Calculated properties

## Σ13(510) GB in Cu containing an interstitial S impurity in cavity 1
PET-MAD (a learned potential) results
grain boundary segregation energy per defect: -0.552 eV
excess volume: 0.674 Å

## S-doped Ru (11-24) grain boundary (dopant at interstitial position 1, cell enlarged 2-fold)
PET-MAD (a learned potential) results
grain boundary segregation energy per defect: -1.77 eV
grain boundary energy (GBE): 1.26 J/m^2
excess volume: 0.455 Å